Computed values

Q: What does DD-RSH-CAM with spin-orbit coupling give for Ge8 In2 N14 Pb1 Sr1 (P1, No. 1)?
A: The calculated DD-RSH-CAM minimum direct gap minus fundamental gap is 0.17 eV.

Task: estimate the DD-RSH-CAM with spin-orbit coupling result for Ag1 Ba2 P1 (R-3m, No. 166).
Answer: calculated DD-RSH-CAM minimum direct gap minus fundamental gap 0.13 eV

Task: estimate the DD-RSH-CAM result for Al4SiC4 (P63mc).
Answer: calculated DD-RSH-CAM minimum direct gap minus fundamental gap 0.74 eV

Task: estimate the DD-RSH-CAM with spin-orbit coupling result for rhombohedral YOF.
Answer: calculated DD-RSH-CAM minimum direct gap minus fundamental gap 0.00 eV

Task: estimate the DD-RSH-CAM with spin-orbit coupling result for MgGa2GeN4 (P-42m).
Answer: calculated DD-RSH-CAM minimum direct gap minus fundamental gap 0.00 eV

Task: estimate the DD-RSH-CAM result for C1 Si1 (Pnnm, No. 58).
Answer: calculated DD-RSH-CAM minimum direct gap minus fundamental gap 0.46 eV

Task: estimate the DD-RSH-CAM with spin-orbit coupling result for Bi5 Cl4 I4 La3 O8 (Pmm2, No. 25).
Answer: calculated DD-RSH-CAM minimum direct gap minus fundamental gap 0.21 eV

Task: estimate the DD-RSH-CAM with spin-orbit coupling result for Al1 Ga1 La2 O6 (R-3, No. 148).
Answer: calculated DD-RSH-CAM minimum direct gap minus fundamental gap 0.03 eV

Q: What does DD-RSH-CAM with spin-orbit coupling give for Li2PbGeS3 (R3m)?
A: The calculated DD-RSH-CAM minimum direct gap minus fundamental gap is 0.00 eV.

Task: estimate the DD-RSH-CAM with spin-orbit coupling result for monoclinic Ga<sub>2</sub>Se<sub>3</sub>.
Answer: calculated DD-RSH-CAM minimum direct gap minus fundamental gap 0.00 eV

Q: What does DD-RSH-CAM with spin-orbit coupling give for Ba1 O2 Sr1 (R-3m, No. 166)?
A: The calculated DD-RSH-CAM minimum direct gap minus fundamental gap is 0.00 eV.

Q: What does DD-RSH-CAM give for C1 O4 Si3 (C2/c, No. 15)?
A: The calculated DD-RSH-CAM minimum direct gap minus fundamental gap is 0.00 eV.

Q: What does DD-RSH-CAM with spin-orbit coupling give for ScInAl2O6 (Pmc21)?
A: The calculated DD-RSH-CAM minimum direct gap minus fundamental gap is 0.00 eV.

Q: What does DD-RSH-CAM give for AlVO4 (P3121)?
A: The calculated DD-RSH-CAM minimum direct gap minus fundamental gap is 0.02 eV.

Q: What does DD-RSH-CAM with spin-orbit coupling give for Li4Al3Sb2Te2I3 (I-4m2)?
A: The calculated DD-RSH-CAM minimum direct gap minus fundamental gap is 0.00 eV.

Task: estimate the DD-RSH-CAM with spin-orbit coupling result for WF4 (Immm).
Answer: calculated DD-RSH-CAM minimum direct gap minus fundamental gap 0.27 eV

Task: estimate the DD-RSH-CAM with spin-orbit coupling result for As2 Ga1 In1 P2 Sn1 Zn1 (P1, No. 1).
Answer: calculated DD-RSH-CAM minimum direct gap minus fundamental gap 0.00 eV

Q: What does DD-RSH-CAM with spin-orbit coupling give for Ra1 S4 W1 (I4<sub>1</sub>/acd, No. 142)?
A: The calculated DD-RSH-CAM minimum direct gap minus fundamental gap is 0.02 eV.

Task: estimate the DD-RSH-CAM with spin-orbit coupling result for Al1 Te1 (P6<sub>3</sub>/mmc, No. 194).
Answer: calculated DD-RSH-CAM minimum direct gap minus fundamental gap 0.93 eV

Q: What does DD-RSH-CAM with spin-orbit coupling give for Be2 Cd1 Hg1 Te4 (I-4, No. 82)?
A: The calculated DD-RSH-CAM minimum direct gap minus fundamental gap is 0.00 eV.

Task: estimate the DD-RSH-CAM with spin-orbit coupling result for alacranite (As<sub>8</sub>S<sub>9</sub>).
Answer: calculated DD-RSH-CAM minimum direct gap minus fundamental gap 0.00 eV

Task: estimate the DD-RSH-CAM with spin-orbit coupling result for As4 Cd2 Si1 Sn1 (I-4, No. 82).
Answer: calculated DD-RSH-CAM minimum direct gap minus fundamental gap 0.00 eV

Q: What does DD-RSH-CAM with spin-orbit coupling give for perovskite KTaO<sub>3</sub>?
A: The calculated DD-RSH-CAM minimum direct gap minus fundamental gap is 0.62 eV.

Task: estimate the DD-RSH-CAM with spin-orbit coupling result for δ-BiB<sub>3</sub>O<sub>6</sub>.
Answer: calculated DD-RSH-CAM minimum direct gap minus fundamental gap 0.04 eV